DFT results

| crystal | case | theory | remark | vertical ionization energy [eV] |
|---|---|---|---|---|
| gaseous GeCl2 | name: germanium dichloride | PBE0-D3(BJ)//ωB97X-D3(BJ) | - | 10.35 |
| gaseous CoOF | name: fluorooxocobalt | ωB97M-V//ωB97X-D3(BJ) | not checked against measurements; the double hybrid and the other functionals disagree; spin-contaminated | 11.70 |